First-principles data

When the aqueous cleavage of the Si-N bond of Si(NH2)3-NHSi(OH)3 (a cluster model of silicon nitride) by HF2⁻ (3 further explicit waters, etchant at 1 mol/L, associative path) is calculated with ωB97M-V/SMD//B3LYP-D4 (remark: this method missed its lab check; the change with temperature is unreliable; probably overstates the barrier, as another protonated group would leave first; ωB97M-V's Si-N barriers are far below those from measured etch rates), the effective activation Gibbs energy at 80 °C (maximum rise above the lowest preceding minimum, reactants included) is 50.0 kJ/mol and the lg(k/s⁻¹) per bond from Eyring theory at 80 °C and c(etchant) = 1 mol/L is 5.5. When OH⁻-induced splitting of WO2(OH)-OWO2OH (WO3 model cluster) at its W–O bond under aqueous conditions (microsolvated by 2 additional H2O, c(etchant) = 1 mol/L, bond hydrolysis) is calculated with ωB97M-V/SMD//B3LYP-D4 (remark: this method missed its lab check; the change with temperature is unreliable; the metal has fewer neighbors than in many solids, so may react far more easily than its film; the metal may hold too few waters; ωB97M-V's barriers on metals are below measured ones; forms with a further bridge, which can be much lower, were left out), the effective activation Gibbs energy at 80 °C (maximum rise above the lowest preceding minimum, reactants included) is 12.3 kJ/mol and the lg(k/s⁻¹) per bond from Eyring theory at 80 °C and c(etchant) = 1 mol/L is 11.0. We ran ωB97M-V/SMD//B3LYP-D4 on acid hydrolysis of the Ga–As bond in the GaAs cluster model Ga(OH)2(H2O)-AsH2 by aqueous H3O⁺ (no further explicit waters, etchant at 1 mol/L, hydrolysis) (remark: this method missed its lab check; the change with temperature is unreliable; the metal has fewer neighbors than in many solids, so may react far more easily than its film; the metal may hold too few waters; with so few waters the separated reactants lie too high, so the etchant seems too reactive; ωB97M-V's barriers on metals are below measured ones) and found that its effective activation Gibbs energy at 80 °C (maximum rise above the lowest preceding minimum, reactants included) is 78.9 kJ/mol, its lg(k/s⁻¹) per bond from Eyring theory at 80 °C and c(etchant) = 1 mol/L is 1.2, its effective activation Gibbs energy at 160 °C (maximum rise above the lowest preceding minimum, reactants included) is 78.7 kJ/mol and its lg(k/s⁻¹) per bond from Eyring theory at 160 °C and c(etchant) = 1 mol/L is 3.5. When the reaction SiH2(OH)-SiH3 + HF (Si-Si cleavage, aqueous, Si cluster model) (associative attack at 1 molar etchant, with 3 more water molecules included explicitly) is calculated with ωB97M-V/SMD//B3LYP-D4 (remark: this method missed its lab check; the change with temperature is unreliable), the effective activation Gibbs energy at 80 °C (maximum rise above the lowest preceding minimum, reactants included) is 91.6 kJ/mol and the lg(k/s⁻¹) per bond from Eyring theory at 80 °C and c(etchant) = 1 mol/L is -0.7. When acid hydrolysis of the Si–N bond in the SiCN cluster model Si(CH2SiH3)(OH)2-NHSiH3 by aqueous H3O⁺ (associative attack at 1 molar etchant, with 3 more water molecules included explicitly) is calculated with ωB97M-V/SMD//B3LYP-D4 (remark: this method missed its lab check; the change with temperature is unreliable; ωB97M-V's Si-N barriers are far below those from measured etch rates), the effective activation Gibbs energy at 80 °C (maximum rise above the lowest preceding minimum, reactants included) is 57.1 kJ/mol, the lg(k/s⁻¹) per bond from Eyring theory at 80 °C and c(etchant) = 1 mol/L is 4.4, the effective activation Gibbs energy at 160 °C (maximum rise above the lowest preceding minimum, reactants included) is 74.8 kJ/mol and the lg(k/s⁻¹) per bond from Eyring theory at 160 °C and c(etchant) = 1 mol/L is 3.9. When the aqueous cleavage of the Si-H bond of Si(OSiH3)(SiH3)(OH)-H (a cluster model of silicon with oxygen) by OH⁻ (3 further explicit waters, etchant at 1 mol/L, associative path) is calculated with ωB97M-V/SMD//B3LYP-D4 (remark: this method missed its lab check; the change with temperature is unreliable), the effective activation Gibbs energy at 80 °C (maximum rise above the lowest preceding minimum, reactants included) is 45.2 kJ/mol and the lg(k/s⁻¹) per bond from Eyring theory at 80 °C and c(etchant) = 1 mol/L is 6.2. We ran ωB97M-V/SMD//B3LYP-D4 on Si-O scission by F⁻ (aqueous, HSQ cluster model SiH3-OSiH3) (associative attack at 1 molar etchant, with 3 more water molecules included explicitly) (remark: this method missed its lab check; the change with temperature is unreliable; rough, as its top isn't a saddle) and found that its effective activation Gibbs energy at 80 °C (maximum rise above the lowest preceding minimum, reactants included) is 78.6 kJ/mol and its lg(k/s⁻¹) per bond from Eyring theory at 80 °C and c(etchant) = 1 mol/L is 1.2. When OH⁻-induced splitting of Ga(OH)2(H2O)-NHGa(OH)2(H2O) (GaN model cluster) at its Ga–N bond under aqueous conditions (microsolvated by 3 additional H2O, c(etchant) = 1 mol/L, bond hydrolysis) is calculated with ωB97M-V/SMD//B3LYP-D4 (remark: this method missed its lab check; the change with temperature is unreliable; the metal has fewer neighbors than in many solids, so may react far more easily than its film; the metal may hold too few waters; ωB97M-V's barriers on metals are below measured ones; forms with a further bridge, which can be much lower, were left out), the effective activation Gibbs energy at 80 °C (maximum rise above the lowest preceding minimum, reactants included) is 63.3 kJ/mol and the lg(k/s⁻¹) per bond from Eyring theory at 80 °C and c(etchant) = 1 mol/L is 3.5. When the aqueous oxidation of the Si-Ge bond of SiH(GeH3)2-GeH3 (a cluster model of SiGe) by HO2⁻ (3 further explicit waters, etchant at 1 mol/L, multistep oxidation) is calculated with ωB97M-V/SMD//B3LYP-D4 (remark: this method missed its lab check; the change with temperature is unreliable; ωB97M-V's barriers for Ge and SiGe are far above those from measured etch rates), the effective activation Gibbs energy at 80 °C (maximum rise above the lowest preceding minimum, reactants included) is 72.3 kJ/mol and the lg(k/s⁻¹) per bond from Eyring theory at 80 °C and c(etchant) = 1 mol/L is 2.2. When the splitting of Ge(SiH3)2(OH)-GeH3 (a cluster standing in for SiGe) at its Ge-Ge bond by HF in water (extra explicit H2O: 3, etchant: 1 mol/L, pathway: direct, no adduct) is calculated with ωB97M-V/SMD//B3LYP-D4 (remark: this method missed its lab check; the change with temperature is unreliable; ωB97M-V's barriers for Ge and SiGe are far above those from measured etch rates), the effective activation Gibbs energy at 80 °C (maximum rise above the lowest preceding minimum, reactants included) is 148.1 kJ/mol and the lg(k/s⁻¹) per bond from Eyring theory at 80 °C and c(etchant) = 1 mol/L is -9.0. We ran ωB97M-V/SMD//B3LYP-D4 on Si nitride Si-N bond cleavage by F⁻ (SiF3-NHSiH3 cluster, water as solvent) (no further explicit waters, etchant at 1 mol/L, associative path) (remark: this method missed its lab check; the change with temperature is unreliable; rough, as its top isn't a saddle; with so few waters the separated reactants lie too high, so the etchant seems too reactive; ωB97M-V's Si-N barriers are far below those from measured etch rates) and found that its effective activation Gibbs energy at 80 °C (maximum rise above the lowest preceding minimum, reactants included) is 219.1 kJ/mol and its lg(k/s⁻¹) per bond from Eyring theory at 80 °C and c(etchant) = 1 mol/L is -19.5. We ran ωB97M-V/SMD//B3LYP-D4 on the scission of the Si-N bond of Si(OH)3-NHSiF3 (a Si3N4 model cluster) by OH⁻ in aqueous solution (associative attack at 1 molar etchant, with 3 more water molecules included explicitly) (remark: this method missed its lab check; the change with temperature is unreliable; a lower path may exist; ωB97M-V's Si-N barriers are far below those from measured etch rates) and found that its effective activation Gibbs energy at 80 °C (maximum rise above the lowest preceding minimum, reactants included) is 79.6 kJ/mol and its lg(k/s⁻¹) per bond from Eyring theory at 80 °C and c(etchant) = 1 mol/L is 1.1. When Ge–N bond breaking by OH⁻(aq) in the Ge(OH)3-NH2 cluster model of an oxidized Ge nitride surface (associative attack at 1 molar etchant, with 3 more water molecules included explicitly) is calculated with ωB97M-V/SMD//B3LYP-D4 (remark: this method missed its lab check; the change with temperature is unreliable), the effective activation Gibbs energy at 80 °C (maximum rise above the lowest preceding minimum, reactants included) is 39.7 kJ/mol and the lg(k/s⁻¹) per bond from Eyring theory at 80 °C and c(etchant) = 1 mol/L is 7.0. We ran ωB97M-V/SMD//B3LYP-D4 on the aqueous cleavage of the Si-O bond of Si(OSi(OH)3)2F-OSi(OH)3 (a cluster model of SiO2) by water (helped by H3PO4) (associative attack at 1 molar etchant, with 3 more water molecules included explicitly) (remark: this method missed its lab check; the change with temperature is unreliable) and found that its effective activation Gibbs energy at 80 °C (maximum rise above the lowest preceding minimum, reactants included) is 80.8 kJ/mol, its lg(k/s⁻¹) per bond from Eyring theory at 80 °C and c(etchant) = 1 mol/L is 0.9, its effective activation Gibbs energy at 160 °C (maximum rise above the lowest preceding minimum, reactants included) is 101.4 kJ/mol and its lg(k/s⁻¹) per bond from Eyring theory at 160 °C and c(etchant) = 1 mol/L is 0.7. When Si–Si bond scission by HF2⁻ in water for the silicon model cluster Si(SiH3)2(OH)–SiH3 (no further explicit waters, etchant at 1 mol/L, associative path) is calculated with ωB97M-V/SMD//B3LYP-D4 (remark: this method missed its lab check; the change with temperature is unreliable; with so few waters the separated reactants lie too high, so the etchant seems too reactive), the effective activation Gibbs energy at 80 °C (maximum rise above the lowest preceding minimum, reactants included) is 67.1 kJ/mol and the lg(k/s⁻¹) per bond from Eyring theory at 80 °C and c(etchant) = 1 mol/L is 2.9. We ran ωB97M-V/SMD//B3LYP-D4 on hydrolysis of Si(OSiH3)2F–OSiH3 (a cluster mimicking SiO2) at the Si–O bond promoted by H2SO4(aq) (with 3 extra water molecules treated explicitly, 1 mol L⁻¹ preassembled etchant, via an associative pathway) (remark: this method missed its lab check; the change with temperature is unreliable) and found that its effective activation Gibbs energy at 80 °C (maximum rise above the lowest preceding minimum, reactants included) is 87.0 kJ/mol, its log10 of the per-bond transition state theory rate in s⁻¹ at 80 °C with 1 M preformed etchant complex is 0.0, its effective activation Gibbs energy at 160 °C (maximum rise above the lowest preceding minimum, reactants included) is 103.9 kJ/mol and its log10 of the per-bond transition state theory rate in s⁻¹ at 160 °C with 1 M preformed etchant complex is 0.4. We ran ωB97M-V/SMD//B3LYP-D4 on neutral aqueous hydrolysis of Ga(OH)2(H2O)–PH2 (a cluster mimicking GaP) at the Ga–P bond (1 further explicit water, in pure water, hydrolysis) (remark: this method missed its lab check; the change with temperature is unreliable; the metal has fewer neighbors than in many solids, so may react far more easily than its film; the metal may hold too few waters; ωB97M-V's barriers on metals are below measured ones) and found that its effective activation Gibbs energy at 80 °C (maximum rise above the lowest preceding minimum, reactants included) is 83.8 kJ/mol, its log10 of the per-bond transition state theory rate in s⁻¹ at 80 °C in pure H2O is 0.5, its effective activation Gibbs energy at 160 °C (maximum rise above the lowest preceding minimum, reactants included) is 96.2 kJ/mol and its log10 of the per-bond transition state theory rate in s⁻¹ at 160 °C in pure H2O is 1.4. When the aqueous cleavage of the Si-P bond of SiH2(OH)-PH2 (a cluster model of phosphorus-doped silicon) by HF (associative attack at 1 molar etchant, with 3 more water molecules included explicitly) is calculated with ωB97M-V/SMD//B3LYP-D4 (remark: this method missed its lab check; the change with temperature is unreliable), the effective activation Gibbs energy at 80 °C (maximum rise above the lowest preceding minimum, reactants included) is 64.4 kJ/mol and the lg(k/s⁻¹) per bond from Eyring theory at 80 °C and c(etchant) = 1 mol/L is 3.3. We ran ωB97M-V/SMD//B3LYP-D4 on the aqueous cleavage of the In-As bond of In(OH)2(H2O)-AsH2 (a cluster model of InAs) by HF2⁻ (3 further explicit waters, etchant at 1 mol/L, a path on which the metal first binds the new group) (remark: this method missed its lab check; the change with temperature is unreliable; the metal has fewer neighbors than in many solids, so may react far more easily than its film; the metal may hold too few waters; ωB97M-V's barriers on metals are below measured ones) and found that its Gibbs free energy barrier at 80 °C (largest rise from the reactants or any preceding minimum, including off-path minima) is 98.9 kJ/mol and its lg(k/s⁻¹) per bond from Eyring theory at 80 °C and c(etchant) = 1 mol/L is -1.8. We ran ωB97M-V/SMD//B3LYP-D4 on H3PO4-induced splitting of GeF3-OGe(OH)3 (GeO2 model cluster) at its Ge–O bond under aqueous conditions (associative attack at 1 molar etchant, with 3 more water molecules included explicitly) (remark: this method missed its lab check; the change with temperature is unreliable) and found that its effective activation Gibbs energy at 80 °C (maximum rise above the lowest preceding minimum, reactants included) is 49.2 kJ/mol, its lg(k/s⁻¹) per bond from Eyring theory at 80 °C and c(etchant) = 1 mol/L is 5.6, its effective activation Gibbs energy at 160 °C (maximum rise above the lowest preceding minimum, reactants included) is 50.2 kJ/mol and its lg(k/s⁻¹) per bond from Eyring theory at 160 °C and c(etchant) = 1 mol/L is 6.9. We ran ωB97M-V/SMD//B3LYP-D4 on the aqueous cleavage of the Si-N bond of Si(OSiH3)(NH2)2-NHSiH3 (a cluster model of silicon oxynitride) by water (3 further explicit waters, in pure water, associative path) (remark: this method missed its lab check; the change with temperature is unreliable; ωB97M-V's Si-N barriers are far below those from measured etch rates) and found that its effective activation Gibbs energy at 80 °C (maximum rise above the lowest preceding minimum, reactants included) is 93.4 kJ/mol, its log10 of the per-bond transition state theory rate in s⁻¹ at 80 °C in pure H2O is -0.9, its effective activation Gibbs energy at 160 °C (maximum rise above the lowest preceding minimum, reactants included) is 107.8 kJ/mol and its log10 of the per-bond transition state theory rate in s⁻¹ at 160 °C in pure H2O is 0.0. When the aqueous cleavage of the Si-N bond of Si(NH2)3-NHCH3 (a cluster model of SiCN) by F⁻ (3 further explicit waters, etchant at 1 mol/L, associative path) is calculated with ωB97M-V/SMD//B3LYP-D4 (remark: this method missed its lab check; the change with temperature is unreliable; ωB97M-V's Si-N barriers are far below those from measured etch rates), the effective activation Gibbs energy at 80 °C (maximum rise above the lowest preceding minimum, reactants included) is 85.9 kJ/mol and the lg(k/s⁻¹) per bond from Eyring theory at 80 °C and c(etchant) = 1 mol/L is 0.2. When HF-induced splitting of GeH(OH)2-SiH3 (SiGe model cluster) at its Ge–Si bond under aqueous conditions (associative attack at 1 molar etchant, with 3 more water molecules included explicitly) is calculated with ωB97M-V/SMD//B3LYP-D4 (remark: this method missed its lab check; the change with temperature is unreliable; ωB97M-V's barriers for Ge and SiGe are far above those from measured etch rates), the effective activation Gibbs energy at 80 °C (maximum rise above the lowest preceding minimum, reactants included) is 166.8 kJ/mol and the lg(k/s⁻¹) per bond from Eyring theory at 80 °C and c(etchant) = 1 mol/L is -11.8. When the aqueous oxidation of the Si-Si bond of SiH(GeH3)(SiH3)-SiH3 (a cluster model of SiGe) by HO2⁻ (reactants plus 3 explicit H2O, etchant conc. 1 M, multistep oxidative route) is calculated with ωB97M-V/SMD//B3LYP-D4 (remark: this method missed its lab check; the change with temperature is unreliable), the effective activation Gibbs energy at 80 °C (maximum rise above the lowest preceding minimum, reactants included) is 57.8 kJ/mol and the lg(k/s⁻¹) per bond from Eyring theory at 80 °C and c(etchant) = 1 mol/L is 4.3. We ran ωB97M-V/SMD//B3LYP-D4 on H2SO4-induced splitting of Ge(OH)3-OGe(OH)3 (GeO2 model cluster) at its Ge–O bond under aqueous conditions (with 3 extra water molecules treated explicitly, 1 mol L⁻¹ preassembled etchant, via an associative pathway) (remark: this method missed its lab check; the change with temperature is unreliable) and found that its effective activation Gibbs energy at 80 °C (maximum rise above the lowest preceding minimum, reactants included) is 47.1 kJ/mol, its log10 of the per-bond transition state theory rate in s⁻¹ at 80 °C with 1 M preformed etchant complex is 5.9, its effective activation Gibbs energy at 160 °C (maximum rise above the lowest preceding minimum, reactants included) is 66.1 kJ/mol and its log10 of the per-bond transition state theory rate in s⁻¹ at 160 °C with 1 M preformed etchant complex is 5.0. We ran ωB97M-V/SMD//B3LYP-D4 on the aqueous-phase oxidation of GeH2(OH)-SiH3 (a model cluster for SiGe) with H2O2 at the Ge-Si bond (reactants plus 3 explicit H2O, etchant conc. 1 M, multistep oxidative route) (remark: this method missed its lab check; the change with temperature is unreliable; ωB97M-V's barriers for Ge and SiGe are far above those from measured etch rates) and found that its effective activation Gibbs energy at 80 °C (maximum rise above the lowest preceding minimum, reactants included) is 105.4 kJ/mol and its lg(k/s⁻¹) per bond from Eyring theory at 80 °C and c(etchant) = 1 mol/L is -2.7. We ran ωB97M-V/SMD//B3LYP-D4 on the aqueous oxidation of the Ge-Ge bond of Ge(GeH3)F2-GeH3 (a cluster model of germanium) by H2O2 (3 further explicit waters, etchant at 1 mol/L, multistep oxidation) (remark: this method missed its lab check; the change with temperature is unreliable; ωB97M-V's barriers for Ge and SiGe are far above those from measured etch rates) and found that its effective activation Gibbs energy at 80 °C (maximum rise above the lowest preceding minimum, reactants included) is 129.7 kJ/mol and its lg(k/s⁻¹) per bond from Eyring theory at 80 °C and c(etchant) = 1 mol/L is -6.3. We ran ωB97M-V/SMD//B3LYP-D4 on neutral aqueous hydrolysis of GeH2(OH)–SGeH3 (a cluster mimicking GeS2) at the Ge–S bond (extra explicit H2O: 3, medium: pure water, mechanism: associative) (remark: this method missed its lab check; the change with temperature is unreliable; rough, as its top isn't a saddle) and found that its effective activation Gibbs energy at 80 °C (maximum rise above the lowest preceding minimum, reactants included) is 104.9 kJ/mol, its log10 of the per-bond transition state theory rate in s⁻¹ at 80 °C in pure H2O is -2.6, its effective activation Gibbs energy at 160 °C (maximum rise above the lowest preceding minimum, reactants included) is 119.2 kJ/mol and its log10 of the per-bond transition state theory rate in s⁻¹ at 160 °C in pure H2O is -1.4. We ran ωB97M-V/SMD//B3LYP-D4 on the Si-H cleavage reaction between the OH⁻ anion and SiGe in aqueous media (cluster model: SiH(GeH3)2-H) (associative attack at 1 molar etchant, with 3 more water molecules included explicitly) (remark: this method missed its lab check; the change with temperature is unreliable) and found that its effective activation Gibbs energy at 80 °C (maximum rise above the lowest preceding minimum, reactants included) is 81.9 kJ/mol and its lg(k/s⁻¹) per bond from Eyring theory at 80 °C and c(etchant) = 1 mol/L is 0.7. When silicon oxidation by aqueous H2O2 in the cluster approximation (Si-Si bond of SiH2(OH)-Si(OH)3) (reactants plus 3 explicit H2O, etchant conc. 1 M, multistep oxidative route) is calculated with ωB97M-V/SMD//B3LYP-D4 (remark: this method missed its lab check; the change with temperature is unreliable), the effective activation Gibbs energy at 80 °C (maximum rise above the lowest preceding minimum, reactants included) is 98.4 kJ/mol and the lg(k/s⁻¹) per bond from Eyring theory at 80 °C and c(etchant) = 1 mol/L is -1.7. When the aqueous cleavage of the P-O bond of PO(OH)2-OSi(OH)3 (a cluster model of phosphosilicate glass) by F⁻ (associative attack at 1 molar etchant, with 3 more water molecules included explicitly) is calculated with ωB97M-V/SMD//B3LYP-D4 (remark: this method missed its lab check; the change with temperature is unreliable), the effective activation Gibbs energy at 80 °C (maximum rise above the lowest preceding minimum, reactants included) is 109.1 kJ/mol and the lg(k/s⁻¹) per bond from Eyring theory at 80 °C and c(etchant) = 1 mol/L is -3.3. When the breaking of the Ti-O bond in a cluster model of TiO2, Ti(OH)2F-OTi(OH)3, by aqueous H2O2 along a pathway that preserves the latter's O-O bond (with 3 extra explicit water molecules and 1 M etchant, route where the new group first attaches to the metal) is calculated with ωB97M-V/SMD//B3LYP-D4 (remark: this method missed its lab check; the change with temperature is unreliable; the metal has fewer neighbors than in many solids, so may react far more easily than its film; the metal may hold too few waters; ωB97M-V's barriers on metals are below measured ones; forms with a further bridge, which can be much lower, were left out), the effective activation Gibbs energy at 80 °C (maximum rise above the lowest preceding minimum, reactants included) is 42.8 kJ/mol and the lg(k/s⁻¹) per bond from Eyring theory at 80 °C and c(etchant) = 1 mol/L is 6.5.